{"compound": "Zr4GaSn", "space_group": "P4/mcc", "method": "r²SCAN", "bare Drude plasma energy [eV]": 3.59, "minimum principal-axis bare plasma energy ħω_p,min [eV]": 3.04, "energy of the lowest-lying plasmon [eV]": 15.85, "solar absorptance of an opaque sample [%]": 46, "visible transmittance T_vis at a film thickness of 10 nm [%]": 26, "width of the hyperbolic region [eV]": 0.00}
{"compound": "perovskite potassium cobalt trifluoride", "method": "r2SCAN+U", "shear elastic modulus [GPa]": 39.5, "E-modulus [GPa]": 102, "lateral contraction ratio ν": 0.29, "density [g/cm3]": 3.83, "K [GPa]": 82.3, "universal elastic anisotropy index": 0.23, "lab value": "shear modulus = 36.84 GPa (perovskite, 298 K, Hill average of measured single-crystal constants, ultrasonic pulse), Poisson's ratio = 0.297 (perovskite, 298 K, Hill average of measured single-crystal constants, ultrasonic pulse), density = 3.821 g/cm³ (cubic perovskite, 298 K, X-ray density), bulk modulus = 77.3 GPa (perovskite, 298 K, adiabatic, ultrasonic pulse)"}